| Formula | Symmetry | System | Method | Remark | Result |
|---|---|---|---|---|---|
| Cd3S2Se | R3m | - | r2SCAN | - | electron band mass 0.13 m0 |
| O | P41212 | at 2 GPa | PBEsol+D3 | - | mean atomic volume 13.6 Å^3/atom |
| AuSnBi | P3m1 | - | MACE-MPA-0 (machine-learned potential) | - | K0 30 GPa |
| VRhTe | F-43m | - | SOGGA | - | K0 141 GPa |
| ordered Ge1.5Si1.5C | Pm | (001) in-plane biaxial strain of +1.5% | AM05 | - | computed VBM–CBM gap 0.00 eV |
| Rb2AgCl | Cmcm | - | PBEsol | without LO-TO splitting | highest optical phonon frequency at Γ 146 cm^-1 |
| Lu2ScO2 | I4/mmm | - | HSE06 | - | computed VBM–CBM gap 0.00 eV |
| V2TeSe6 | P-31m | in the Sn2TeSe6 lattice | PBEsol+SOC | - | magnetization M 0.23 μ_B/atom |
| Ti5Ru3 | P4/mmm | +2.4% biaxial strain in the (100) plane, other dimensions held | r2SCAN | - | ⟨dNN⟩ 2.679 Å; distance from ruthenium to the closest atom in its first coordination shell 2.674 Å; maximum distance from Ru to its first-shell neighbors 2.697 Å |
| tetragonal rutile VO2 | - | under uniaxial strain of -1.5% in the [110] direction | r2SCAN | - | mean transverse strain ε_trans 0.230 % |
| Fe3Pd5 | P4/mmm | under uniaxial strain of -2.4% in the [100] direction | MEAM (force field) | - | mean atomic volume 13.9 Å^3/atom |
| Cs4KCuO2Se | P4/mmm | - | PBEsol | without LO-TO splitting | highest optical phonon frequency at Γ 618 cm^-1 |
| CsMg4SbAs2 | P4/mmm | (100) in-plane biaxial strain of +2% | HSE06 | - | computed minimum direct band gap 1.510 eV; directionally averaged hole effective mass (harmonic mean) 0.401 m0; E_strain 4.271 meV atom⁻¹; mean in-plane stress (negative in compression) 1.146 GPa |
| MgY2SnO6 | P-6m2 | - | r2SCAN | - | computed VBM–CBM gap 1.46 eV |
| tetragonal CHN | I4mm | - | rVV10 | without LO-TO splitting | highest optical phonon frequency at Γ 3106 cm^-1 |
| Hf3ZrO2 | C2/m | - | LDA | - | near-Fermi-level density of states (DOS, window half-width ≈ 0.4 eV) 0.422 states/eV per atom |